First-principles data

Crystal	Space group	Theory	Theoretical density [g/cc]	Energy relative to competing phases [meV per atom]	Atomization energy per atom [eV per atom]	D(EF) [per eV per atom]
V-Pd compound V7Pd	Im-3m, cubic	PBE	7.08	7	5.24	0.99